Calculated properties

Task: estimate the PBEsol result for Vac(Zr) (q = 0) in monoclinic ZrAu6Ag (space group C2/m) (32-atom supercell).
Answer: DOS within ~0.4 eV of E_F 0.408 states/eV per atom

Task: estimate the PBEsol result for Se(Ge) (q = 0) in stannite Cu2MnGeSe4 (32-atom supercell).
Answer: DOS within ~0.4 eV of E_F 0.304 states/eV per atom, spin polarisation of the electronic states near the Fermi level 11.19 %, net spin magnetic moment per cell 17.73 μB and maximum atom-resolved spin moment 3.960 μB

Q: What does PBEsol give for Vac(Al) (q = 0) (site 6 of 9) in trigonal Ni2Ag2Cu2Al9 (space group P3m1) (45-atom supercell)?
A: The DOS within ~0.4 eV of E_F is 0.218 states/eV per atom.

Q: What does r2SCAN give for Si(Al) (4-fold site) in rhombohedral RuPtAl4 (space group R-3m) (1-in-16 replacement)?
A: The DOS within ~0.4 eV of E_F is 0.403 states/eV per atom.

Q: What does HSE06 give for Cu(Ga) in Cr2GaC MAX phase (1-in-8 replacement)?
A: The DOS within ~0.4 eV of E_F is 0.345 states/eV per atom.

Task: estimate the r2SCAN result for Al(Ga) (q = 0) (9-fold site) in tetragonal ordered Sc2Ga2.5Al0.5 (space group P4/m) (30-atom supercell).
Answer: DOS within ~0.4 eV of E_F 0.439 states/eV per atom

Q: What does PBEsol give for As substituting for Sn (site 2 of 4) in Au5GaSn4 (space group P1) (1 in 12)?
A: The DOS within ~0.4 eV of E_F is 0.387 states/eV per atom.

Q: What does vdW-DF give for Bi(Ta) in tetragonal Sr3Ta2O7 (space group I4/mmm) (1-in-4 replacement)?
A: The DOS within ~0.4 eV of E_F is 0.279 states/eV per atom.

Task: estimate the r2SCAN result for orthorhombic FeCo2Ge2 (space group Pmma).
Answer: DOS within ~0.4 eV of E_F 0.640 states/eV per atom, spin polarisation of the electronic states near the Fermi level -28.91 % and maximum atom-resolved spin moment 2.655 μB

Task: estimate the PBEsol result for orthorhombic Mn7FeAl8 (space group Cmmm) (middle impurity pair).
Answer: DOS within ~0.4 eV of E_F 0.858 states/eV per atom, spin polarisation of the electronic states near the Fermi level -62.96 %, net spin magnetic moment per cell 27.15 μB and maximum atom-resolved spin moment 1.990 μB

Task: estimate the PBEsol result for Co substituting for Fe (site 1 of 2) in YbFe2 (space group P63/mmc) (12.5% Co) (remark: doubtful).
Answer: DOS within ~0.4 eV of E_F 3.501 states/eV per atom and net spin magnetic moment per cell 12.43 μB

Q: What does PBEsol give for CaAuBi (space group F-43m)?
A: The DOS within ~0.4 eV of E_F is 0.141 states/eV per atom.

Q: What does r2SCAN give for tetragonal YCo2Si2 (space group I4/mmm)?
A: The DOS within ~0.4 eV of E_F is 0.520 states/eV per atom.

Q: What does HSE06 give for Cu(Ni) in tetragonal RuCoNi (space group I4mm) (1-in-9 replacement) (remark: doubtful: the result may owe much to the strain of another method's geometry)?
A: The DOS within ~0.4 eV of E_F is 0.438 states/eV per atom, the spin polarisation of the electronic states near the Fermi level is -7.66 %, the net spin magnetic moment per cell is 37.58 μB and the maximum atom-resolved spin moment is 2.114 μB.

Q: What does HSEsol give for Nb(Ca) in hexagonal CaHf3N4 (space group P63/mmc) (1-in-6 replacement)?
A: The DOS within ~0.4 eV of E_F is 0.205 states/eV per atom.

Task: estimate the PBEsol result for orthorhombic Pt5Cu7 (space group Cmmm).
Answer: DOS within ~0.4 eV of E_F 0.634 states/eV per atom

Task: estimate the PBEsol result for Ba(Sr) in tetragonal SrCuBi (space group P4/nmm) (with 12.5% barium).
Answer: DOS within ~0.4 eV of E_F 0.182 states/eV per atom

Task: estimate the r2SCAN+D3(BJ) result for tetragonal Sc2AgGa2 (space group P4/mbm).
Answer: DOS within ~0.4 eV of E_F 0.579 states/eV per atom

Task: estimate the HSE06 result for Sc5Fe2Cu (space group Fmmm).
Answer: DOS within ~0.4 eV of E_F 0.788 states/eV per atom

Task: estimate the HISS result for tetragonal YFeC (space group P42/mmc).
Answer: DOS within ~0.4 eV of E_F 0.217 states/eV per atom, spin polarisation of the electronic states near the Fermi level 20.94 % and maximum atom-resolved spin moment 2.743 μB

Q: What does rMS-RPBEl give for S(i) (q = 0) in orthorhombic Sc3AsS2 (space group Immm) (30-atom supercell)?
A: The DOS within ~0.4 eV of E_F is 0.413 states/eV per atom.

Task: estimate the BLYP result for Vac(Hf) (q = 0) (6-fold site) in monoclinic Hf10PtSb5 (space group C2) (32-atom supercell).
Answer: DOS within ~0.4 eV of E_F 0.761 states/eV per atom

Q: What does PBEsol give for Si(Fe) (q = 0) (site 1 of 4) in cubic Fe15Si (space group Pm-3m) (32-atom supercell)?
A: The DOS within ~0.4 eV of E_F is 0.960 states/eV per atom, the spin polarisation of the electronic states near the Fermi level is 12.64 %, the net spin magnetic moment per cell is 56.42 μB and the maximum atom-resolved spin moment is 2.313 μB.

Q: What does LDA give for tetragonal La4AsTe7 (space group P-4m2) (remark: doubtful)?
A: The DOS within ~0.4 eV of E_F is 0.229 states/eV per atom.